DFT results

AlCNSi (P3m1, No. 156), [11-20] axis strained uniaxially by -0.8% / DFT (LDA) / calculated smallest direct gap: 4.420 eV
CsRbCd2As2 (P-3m1) / hybrid DFT (HSE06) / calculated smallest direct gap: 0.455 eV
Ti2Pt2SnSi (P-4m2) / HSE12s / volume: 17.9 Å³ per atom
pyrophyllite dehydroxylate (Al2O11Si4), +1.5% strain along [010], no Poisson relaxation / r2SCAN+D3(BJ) / mean distance to the nearest neighbour: 1.632 Å / shortest distance from Si to its first shell of neighbours: 1.612 Å / longest distance from Si to its first shell of neighbours: 1.635 Å
AlC2Zr3 MAX phase (P63/mmc, No. 194) / HISS / calculated band gap: 0.00 eV
antifluorite lithium oxide, [001] axis strained uniaxially by +0.5% / PET-MAD-S 1.6 (machine-learned potential) / mean lattice thermal conductivity at 300 K: 26.59 W/(m K) / lattice thermal conductivity across the c axis at 300 K: 26.05 W/(m K) / lattice thermal conductivity along the c axis at 300 K: 27.66 W/(m K) / mean lattice thermal conductivity at 300 K with a single isotope of each element: 27.90 W/(m K)
BaZrP2 (R-3m) / DFT (r2SCAN) / lowest optical phonon at the zone centre (negative if imaginary): 95.91 cm⁻¹
barium yttrium gold oxide (Ba2YAuO6) (Fm-3m, No. 225) / DFT (LDA) / volume: 14.1 Å³ per atom